Calculated properties

1. Sr2OPo in P4/nmm, tetragonal: DFT-LDA lowest optical phonon at the zone centre (negative if imaginary) 39.84 cm⁻¹
2. Au2Ga2Se3Te in C2, monoclinic: HSE06 hybrid DFT lowest optical phonon at the zone centre (negative if imaginary) 12.33 cm⁻¹
3. LaZrPd2Sb2 in P-3m1, trigonal: DFT (PBEsol) lowest optical phonon at the zone centre (negative if imaginary) 52.44 cm⁻¹
4. LaPd2Pt2Ag in Imm2, orthorhombic, constrained to the SrPd2Pt2Ag lattice: r2SCAN meta-GGA lowest optical phonon at the zone centre (negative if imaginary) 60.11 cm⁻¹
5. MgZn5S6 in P3m1, trigonal: r2SCAN meta-GGA lowest optical phonon at the zone centre (negative if imaginary) 39.26 cm⁻¹, mean lattice thermal conductivity at 300 K 21.29 W/(m K), lattice thermal conductivity across the c axis at 300 K 23.85 W/(m K), mean lattice thermal conductivity at 300 K with a single isotope of each element 22.37 W/(m K)
6. Sr2CdO3 in Imm2, orthorhombic: AM05 lowest optical phonon at the zone centre (negative if imaginary) 65.94 cm⁻¹
7. Ag2Pb2S3 in C2/m, monoclinic, constrained to the Na2Pb2S3 lattice: DFT-LDA lowest optical phonon at the zone centre (negative if imaginary) 40.64 cm⁻¹
8. Mg3GaN in Pm-3m, cubic: vdW-DF2 lowest optical phonon at the zone centre (negative if imaginary) 148.1 cm⁻¹
9. KGeO6I in P312, trigonal, +2.4% strain along [1-100], no Poisson relaxation: r2SCAN+D3(BJ) lowest optical phonon at the zone centre (negative if imaginary) 109.1 cm⁻¹, mean electronic relative permittivity 2.940, long-wavelength refractive index (mean over directions) 1.715
10. Fe3Ni4Ge in P4/mmm, tetragonal, at p = 8 GPa: r2SCAN meta-GGA lowest optical phonon at the zone centre (negative if imaginary) 140.3 cm⁻¹
11. AuInTe2 in P1, triclinic: r2SCAN meta-GGA lowest optical phonon at the zone centre (negative if imaginary) 21.57 cm⁻¹
12. NaLiTe in P4_2/mmc, tetragonal: DFT (PBEsol) lowest optical phonon at the zone centre (negative if imaginary) 58.24 cm⁻¹, mean electronic relative permittivity 4.642, long-wavelength refractive index (mean over directions) 2.154, birefringence (extraordinary less ordinary index) 0.001
13. Z-phase TaCrN in P4/nmm, tetragonal: MACE-MPA-0 (machine-learned potential) lowest optical phonon at the zone centre (negative if imaginary) 74.69 cm⁻¹
14. SrRhNi in Imma, orthorhombic: r2SCAN meta-GGA lowest optical phonon at the zone centre (negative if imaginary) 89.70 cm⁻¹
15. Be2PN3 in Cmc21, -0.75% uniaxial strain along [001]: r2SCAN+D3(BJ)-ATM lowest optical phonon at the zone centre (negative if imaginary) 333.5 cm⁻¹, mean electronic relative permittivity 4.334, long-wavelength refractive index (mean over directions) 2.082
16. BaAu2SnS2Se2 in C2, monoclinic, constrained to the BaAg2SnS2Se2 lattice: r2SCAN meta-GGA lowest optical phonon at the zone centre (negative if imaginary) 37.46 cm⁻¹
17. Au2CuAl3 in P-3m1, trigonal: HSE06 hybrid DFT lowest optical phonon at the zone centre (negative if imaginary) 13.36 cm⁻¹
18. Lu4Au3Li in P4/mmm, tetragonal: HSE12s lowest optical phonon at the zone centre (negative if imaginary) 36.95 cm⁻¹
19. KMgN3O6 in R3, rhombohedral: SevenNet-0 (machine-learned potential) lowest optical phonon at the zone centre (negative if imaginary) 58.14 cm⁻¹
20. Ca2Zn2SiAl in P-6m2, hexagonal: PET-OMAD-S (machine-learned potential) lowest optical phonon at the zone centre (negative if imaginary) 33.62 cm⁻¹
21. YAsTe in P4/nmm, tetragonal, at p = 4.5 GPa: PET-OMat-S (machine-learned potential) lowest optical phonon at the zone centre (negative if imaginary) 25.26 cm⁻¹
22. Sc2SeP in R-3m: DFT (PBEsol) lowest optical phonon at the zone centre (negative if imaginary) 177.1 cm⁻¹
23. Sn3PtS6Se2 in P3m1, trigonal: rVV10 lowest optical phonon at the zone centre (negative if imaginary) 16.72 cm⁻¹
24. MgCu2SiTe3Se in Cm, monoclinic: PET-OMat-S (machine-learned potential) lowest optical phonon at the zone centre (negative if imaginary) 45.43 cm⁻¹